DFT results

[DFT-r2SCAN] Pt-Au-In compound Pt4Au3In in P4/mmm: heat of formation = -0.15 eV per atom
[DFT-r2SCAN] LiCd2GaO4 (lithium cadmium gallium oxide) in Pc: heat of formation = -1.69 eV per atom
[DFT-r2SCAN] Zr3Tl2C2 (zirconium thallium carbide) in P-3m1: heat of formation = -0.66 eV per atom
[DFT-HSE06] Cd15Ga16N16O16Sn in P1: heat of formation = -0.78 eV per atom